Computed values

Formula & Space group & System & Functional & Remark & Result \\
\hline
LiLu$_2$NbO$_6$ & P2$_1$/c, no. 14 & - & r2SCAN meta-GGA & doubtful: it includes the strain energy of another functional's geometry & heat of formation -3.35 eV atom⁻¹ \\
In$_7$Pb$_5$ & Pmm2, no. 25 & +0.75% isotropic strain within the (001) plane & r²SCAN+SOC & - & DOS near E$_F$ (about ±0.4 eV) 0.452 states/eV per atom; mean in-plane stress (negative in compression) 0.325 GPa \\
Fe$_3$CoNi$_4$ & P4/mmm, no. 123 & - & EAM (force field) & - & bulk modulus B$_0$ 149 GPa \\
TaMoCo$_3$Ni$_3$ & Amm2, no. 38 & - & r2SCAN meta-GGA & - & bulk modulus B$_0$ 267 GPa \\
Al5PBi2Sb2 & I-4m2 & - & MACE-MPA-0 (machine-learned potential) & - & C$_{44}$ 28.68 GPa; VRH Poisson's ratio 0.329; polycrystalline P-wave velocity 4.244 km/s; shear sound speed (polycrystalline) 2.144 km/s; θ$_D$^el 233.1 K \\
CuMn$_2$NbO$_6$ & R3, no. 146 & - & r2SCAN meta-GGA & - & Hill shear modulus 48.40 GPa; Young's modulus (Voigt–Reuss–Hill average) 128.2 GPa; largest atomic spin magnetic moment 4.215 μB; VRH Poisson's ratio 0.325; polycrystalline P-wave velocity 5.793 km/s; shear sound speed (polycrystalline) 2.950 km/s \\
Ta3Mn8Hg & P3m1 & - & DFT (PBEsol) & - & average volume per atom 12.7 Å3/atom \\
NbTa$_2$Fe$_3$ & P4/mmm, no. 123 & - & PBEsol+DMFT & - & max. long-lived d moment (PM state) 0.965 μB; highest instantaneous on-site magnetic moment of the d electrons 1.913 μB; quasiparticle mass enhancement 1/Z 2.414 \\
Al$_3$BP$_4$ & Amm2, no. 38 & - & DFT (PBEsol) & - & calculated bandgap energy 0.78 eV \\
CTe$_2$ (carbon ditelluride) & Cmce, no. 64 & at 4 GPa & TASK & - & DOS near E$_F$ (about ±0.2 eV) 0.104 states/eV per atom \\
V$_3$Fe & Pm$\bar{3}$n, no. 223 & - & r2SCAN meta-GGA & - & density 7.031 g/cc; average nearest-neighbor distance 2.378 Å; a-axis lattice constant 4.619 Å; average distance from the Fe site to its 12 nearest neighbors 2.582 Å \\
Sn$_6$S$_2$PoTe$_3$ & C2/m, no. 12 & +2.25% uniaxial strain parallel to [010] & r2SCAN meta-GGA & - & a-axis lattice constant 7.521 Å; unit-cell edge length b 13.79 Å; c 7.589 Å; density 6.177 g/cc; average nearest-neighbor distance 2.920 Å; shortest bond length from Po to its first coordination sphere 3.198 Å \\